Calculated properties

Crystal & Symmetry & System & Method & Remark & Result \\
\hline
Zn₃AsBr₃ & Pm & - & WC & - & hole effective mass (harmonic mean over directions) 0.270 mₑ \\
cubic SnZn$_3$Te$_4$ & #215 & - & WC & - & calculated E$_g$ 0.0 eV \\
SrMgAsO4F & C2/c & - & PBEsol+D3 & doubtful: it includes the strain energy of another functional's geometry & ΔH$_f$ -2.7 eV/atom \\
Ca2Cu2PAs & P-6m2 & +1.6% uniaxial strain along [1-100], other dimensions held & MACE-MPA-0 (machine-learned potential) & - & lowest zone-centre optic mode frequency (negative when imaginary) 81.33 cm⁻¹ \\
Mo2GeSi3 & Amm2 & - & PET-MAD-S 1.6 (machine-learned potential) & - & V/N 14 Å³ per atom \\
tetragonal ScPt$_2$Sn & #139 & - & PBEsol & - & calculated E$_g$ 0.0 eV \\
Zn4S3Te & I-42m & - & r2SCAN+D4 & - & ΔH$_f$ -0.9 eV/atom \\
cubic InMgBi & #216 & under 3 GPa & HSE06 & - & lowest zone-centre optic mode frequency (negative when imaginary) 104.8 cm⁻¹ \\
trigonal InGeSbS & #156 & - & r2SCAN+rVV10 & - & hole effective mass (harmonic mean over directions) 0.254 mₑ \\
trigonal Zr$_2$TaSe$_4$Te$_2$ & #156 & - & r2SCAN+D3(BJ) & without LO-TO splitting & top zone-centre optical mode 270 cm⁻¹ \\
Li₂AgIrCl₆ & P3̄m1 & - & PBEsol & without LO-TO splitting & top zone-centre optical mode 340 cm⁻¹ \\
PbGe6Si & P3m1 & - & PBEsol & - & lowest zone-centre optic mode frequency (negative when imaginary) 30.67 cm⁻¹ \\